Relaxed structures from a DFT study of La on Zr's site next to Y on Hf's site in HfZrO4 (Pc); polar orthorhombic phase, Hf and Zr in alternate (001) planes

They can include metastable forms, forms that only their symmetry keeps from distorting, and reference structures, such as a clean host or a free molecule. Many lattices were held, and may come from another functional. Learned potentials proposed many of the starting structures, and made any amorphous part.

A supercell with the defect (23 Hf, 1 La, 96 O, 1 Y and 23 Zr atoms, charge -1, net moment 1 μB), relaxed in HSE06:
144
Lattice="-5.2731 -10.1022 5.0861 -5.25 5.0511 -10.1482 5.2808 -5.0511 -10.1641" pbc="T T T"
La -0.011 -1.324 -17.726
O -1.378 -4.864 -16.505
O -1.431 0.195 -16.423
O -0.777 -2.255 -15.682
Hf -2.436 -6.226 -15.226
Hf 0.222 -3.928 -15.202
Hf -2.449 -1.184 -15.184
O -3.809 -5.229 -13.965
O -3.836 -0.179 -13.958
O -1.187 -4.868 -13.948
O -1.206 0.209 -13.94
O -4.545 -7.905 -13.418
O -1.902 -7.213 -13.43
O -4.54 -2.879 -13.432
O 0.765 -2.863 -13.431
O -1.956 -2.126 -13.295
Zr -2.743 -8.89 -12.652
Zr -5.401 -6.233 -12.673
Zr -0.14 -6.244 -12.668
Zr -2.77 -3.869 -12.675
Zr 2.508 -3.881 -12.656
Zr -0.128 -1.165 -12.702
Zr -2.762 1.19 -12.695
O -1.282 -9.841 -11.457
O -3.976 -10.087 -11.359
O -4.036 -5.194 -11.409
O 1.24 -5.237 -11.404
O 3.889 -4.898 -11.44
O -1.385 -4.849 -11.402
O -4.004 -0.225 -11.432
O -1.375 0.197 -11.4
O -3.343 -7.805 -10.87
O -5.972 -7.219 -10.852
O -5.963 -2.187 -10.885
O -3.358 2.195 -10.897
O -0.698 -7.215 -10.849
O -3.326 -2.863 -10.84
O 1.943 -2.883 -10.831
O -0.676 -2.189 -10.843
Hf -5.12 1.109 -10.302
Hf 0.185 -8.939 -10.162
Hf 2.812 -6.228 -10.157
Hf -2.379 -1.205 -10.182
Y -2.467 -11.285 -10.121
Hf -5.076 -8.886 -10.112
Hf -2.435 -6.195 -10.127
Hf -5.078 -3.859 -10.141
Hf 0.206 -3.889 -10.135
O 3.987 -4.791 -8.951
O 1.417 -5.266 -8.885
O -3.824 -5.198 -8.884
O -6.455 -4.859 -8.889
O -1.188 -4.846 -8.872
O -3.816 -0.203 -8.865
O -6.463 0.123 -8.948
O -1.15 0.159 -8.882
O -3.903 -10.214 -8.795
O -1.165 -9.882 -8.832
O 3.256 -7.331 -8.451
O -4.506 1.711 -8.429
O -4.542 -7.869 -8.333
O 0.674 -7.944 -8.339
O -7.19 -7.216 -8.337
O -1.937 -7.201 -8.325
O 0.717 -2.895 -8.337
O -4.552 -2.85 -8.332
O -7.185 -2.188 -8.343
O -1.928 -2.16 -8.347
O -1.868 -12.32 -8.2
Zr -0.155 -11.294 -7.588
Zr -2.772 -8.916 -7.588
Zr 2.443 -8.94 -7.631
Zr -5.411 -6.214 -7.613
Zr -0.148 -6.247 -7.606
Zr -8.056 -3.861 -7.608
Zr -2.772 -3.86 -7.602
Zr 2.513 -3.899 -7.613
Zr -5.431 -1.177 -7.594
Zr -0.114 -1.216 -7.606
Zr -2.656 1.141 -7.553
O -4.025 -10.303 -6.293
O 1.229 -10.292 -6.329
O -1.402 -9.92 -6.305
O -9.3 -5.232 -6.335
O -4.037 -5.241 -6.336
O 1.218 -5.233 -6.336
O -1.409 -4.878 -6.338
O -6.663 -4.85 -6.342
O -3.992 -0.272 -6.312
O -1.375 0.121 -6.306
O -3.505 2.177 -5.983
O -3.343 -7.914 -5.784
O 1.891 -7.902 -5.817
O -5.973 -7.246 -5.797
O -0.721 -7.248 -5.781
O -3.33 -2.899 -5.767
O 1.911 -2.85 -5.78
O -8.614 -2.833 -5.816
O -5.981 -2.193 -5.783
O -0.721 -2.225 -5.802
O -0.693 -12.281 -5.73
Hf -5.063 -8.926 -5.066
Hf 0.184 -8.935 -5.078
Hf -7.693 -6.218 -5.102
Hf -2.449 -6.225 -5.079
Hf -5.085 -3.882 -5.074
Hf 0.19 -3.886 -5.079
Hf -2.448 -1.213 -5.054
Hf 0.191 -13.975 -5.048
Hf -2.439 -11.29 -5.046
O -8.985 -5.131 -3.867
O -3.818 -10.288 -3.792
O -1.191 -9.916 -3.798
O -3.824 -5.232 -3.818
O -6.424 -4.901 -3.831
O -1.202 -4.881 -3.833
O -3.823 -0.192 -3.79
O -1.192 0.17 -3.818
O -4.555 -7.923 -3.283
O -7.258 -7.228 -3.285
O -1.93 -7.233 -3.273
O -4.568 -2.869 -3.279
O 0.691 -2.893 -3.253
O -1.923 -2.188 -3.254
O -1.947 -12.25 -3.21
Zr -0.159 -6.257 -2.574
Zr -2.78 -8.925 -2.529
Zr -5.419 -6.236 -2.531
Zr -2.809 -3.871 -2.55
Zr -0.142 -1.175 -2.538
O -4.035 -10.298 -1.253
O -1.408 -9.905 -1.252
O -4.013 -5.274 -1.257
O -1.411 -4.881 -1.307
O -5.978 -7.359 -0.831
O -3.375 -2.862 -0.756
O -3.33 -7.939 -0.705
O -0.709 -2.2 -0.697
Hf -2.452 -11.278 -0.001
Hf -5.07 -8.939 0.01
Hf -2.458 -6.239 -0.003
O -3.835 -10.3 1.272
O -3.85 -5.251 1.257
O -4.559 -7.922 1.788
